First-principles data

strontium fluoride iodide in No. 62 by DFT (r2SCAN) -> high-frequency dielectric constant 3.21, lowest optical phonon frequency 39 cm⁻¹, highest vibrational frequency 343 cm⁻¹
PdNa2S2 in No. 36 by DFT (r2SCAN) -> high-frequency dielectric constant 6.13
K2SrTa2O7 in I4/mmm by DFT (r2SCAN) -> high-frequency dielectric constant 3.84, min ω_opt(Γ) 67 cm⁻¹, top of the phonon spectrum at Γ with the LO–TO correction applied 821 cm⁻¹, frequency of the softest polar mode 100 cm⁻¹, static birefringence Δn(0) 4.27
GaYS2 in No. 166 by DFT (r2SCAN) -> high-frequency dielectric constant 7.54